We ran PBEsol on SrVF6 (space group Fm-3m) and found that its elastic stiffness coefficient c44 is 6.45 GPa, its largest single-site spin moment (m_max) is 0.825 Bohr magnetons and its VRH Poisson's ratio is 0.336.
When Ba2PtIrSb2 (space group P-6m2) is calculated with MACE-MPA-0 (machine-learned potential), the elastic stiffness coefficient c44 is 18.74 GPa, the VRH Poisson's ratio is 0.357, the polycrystalline longitudinal elastic wave velocity vl is 3.133 km s⁻¹, the vt (polycrystal) is 1.478 km s⁻¹ and the ΘD (elastic) is 158.8 K.
When NiSi2 (space group Fm-3m) is calculated with PBEsol, the elastic stiffness coefficient c44 is 74.44 GPa, the VRH Poisson's ratio is 0.353, the polycrystalline longitudinal elastic wave velocity vl is 6.857 km s⁻¹, the vt (polycrystal) is 3.267 km s⁻¹ and the ΘD (elastic) is 463.9 K.
When V2Ir3Cd (space group P4/mmm) is calculated with PET-OMAD-S (machine-learned potential), the elastic stiffness coefficient c44 is 84.60 GPa, the VRH Poisson's ratio is 0.350, the polycrystalline longitudinal elastic wave velocity vl is 4.602 km s⁻¹, the vt (polycrystal) is 2.213 km s⁻¹ and the ΘD (elastic) is 304.5 K.
When InAl4NP4 (space group R3m) is calculated with PET-OMat-S (machine-learned potential), the elastic stiffness coefficient c44 is 34.48 GPa, the VRH Poisson's ratio is 0.338, the empirically estimated Vickers hardness is 4.528 GPa, the polycrystalline longitudinal elastic wave velocity vl is 6.346 km s⁻¹, the vt (polycrystal) is 3.140 km s⁻¹ and the ΘD (elastic) is 388.6 K.
We ran PET-OMAD-S (machine-learned potential) on ScAuCd (space group P4/mmm) and found that its elastic stiffness coefficient c44 is 42.70 GPa and its VRH Poisson's ratio is 0.357.
When ordered Ga0.5Al0.5P0.75Sb0.25 (space group R3m) is calculated with GFN1-xTB (tight binding), the elastic stiffness coefficient c44 is 27.17 GPa, the VRH Poisson's ratio is 0.322, the empirically estimated Vickers hardness is 4.199 GPa, the polycrystalline longitudinal elastic wave velocity vl is 5.361 km s⁻¹, the vt (polycrystal) is 2.747 km s⁻¹ and the ΘD (elastic) is 322.2 K.
We ran PBEsol on Ba3ZnP2O (space group P4/mmm) and found that its elastic stiffness coefficient c44 is 0.26 GPa.
When AgCuHgSnS4 (space group I-4) is calculated with PET-OMAD-S (machine-learned potential), the elastic stiffness coefficient c44 is 22.78 GPa, the VRH Poisson's ratio is 0.386, the polycrystalline longitudinal elastic wave velocity vl is 3.859 km s⁻¹, the vt (polycrystal) is 1.662 km s⁻¹ and the ΘD (elastic) is 198.6 K.
When Au2CuPbTe4 (space group I-42m) is calculated with PET-MAD-S 1.6 (machine-learned potential), the elastic stiffness coefficient c44 is 15.66 GPa, the VRH Poisson's ratio is 0.407, the polycrystalline longitudinal elastic wave velocity vl is 2.841 km s⁻¹, the vt (polycrystal) is 1.124 km s⁻¹ and the ΘD (elastic) is 120.3 K.
When AuAg (space group I41/amd) (input structure in space group I41/amd) is calculated with PET-OMat-S (machine-learned potential), the elastic stiffness coefficient c44 is 33.82 GPa, the VRH Poisson's ratio is 0.401, the polycrystalline longitudinal elastic wave velocity vl is 3.172 km s⁻¹, the vt (polycrystal) is 1.288 km s⁻¹ and the ΘD (elastic) is 166.1 K.
When Mg6STe5 (space group P3m1) is calculated with PET-MAD-S 1.6 (machine-learned potential), the elastic stiffness coefficient c44 is 8.12 GPa, the VRH Poisson's ratio is 0.366, the polycrystalline longitudinal elastic wave velocity vl is 3.804 km s⁻¹, the vt (polycrystal) is 1.746 km s⁻¹ and the ΘD (elastic) is 185.1 K.